Simulation summary

| Crystal | Space group | Method | Average volume per atom [Å^3/atom] |
|---|---|---|---|
| Pb2KCsBr6 | Amm2 | r²SCAN+D3(BJ) | 35.7 |
| Ru8Mn4Sb3As | Pm-3m | GGA-PBEsol | 14.3 |
| Ga2Te4Se | C2/m | r²SCAN+D4 | 30.9 |
| ordered Mg0.5Zn0.5O | Pmma | MACE-MPA-0 (machine-learned potential) | 9.9 |